| Crystal | Symmetry | System | Method | Remark | Result |
|---|---|---|---|---|---|
| WMo2 | Fmmm | +4.5% uniaxial strain along [001], other dimensions held | EAM (force field) | - | energy relative to the unstrained cell 42.52 meV/atom; uniaxial stress, positive in tension 18.42 GPa |
| ordered Si₀.₅Ge₂.₅N₄ | Pm, no. 6 | -0.75% uniaxial deformation along [001] | PET-OMAD-S (machine-learned potential) | - | energy relative to the unstrained cell 0.493 meV/atom; uniaxial stress, positive in tension -1.680 GPa |
| hafnium oxide (HfO₂) | P4₂/nmc, no. 137 | -2% (001) biaxial strain | PBEsol | doubtful | energy relative to the unstrained cell 17.76 meV/atom |
| t-O₂Zr | - | +1% (110) biaxial strain | rigid-ion Morse (force field) | doubtful | energy relative to the unstrained cell 5.018 meV/atom; mean in-plane stress, positive in tension 7.186 GPa |
| silver copper aluminum oxide (AgCu₂Al₃O₆) | C2/m, no. 12 | -1% (001) biaxial strain | PET-OMAD-S (machine-learned potential) | - | energy relative to the unstrained cell 1.245 meV/atom; mean in-plane stress, positive in tension -1.972 GPa |
| intermetallic FeCoPtNi | Pmmm, no. 47 | +1.5% (001) biaxial strain | EAM (force field) | - | energy relative to the unstrained cell 1.676 meV/atom; mean in-plane stress, positive in tension 1.438 GPa |
| enargite AsCu₃S₄ | - | +0.5% (001) biaxial strain | PBE | - | energy relative to the unstrained cell 0.234 meV/atom; mean in-plane stress, positive in tension 0.610 GPa |
| lead tin titanium oxide (Pb₂SnTiO₆) | R3m, no. 160 | +2% (0001) biaxial strain | PET-OMAD-S (machine-learned potential) | - | energy relative to the unstrained cell 9.135 meV/atom; mean in-plane stress, positive in tension 5.474 GPa |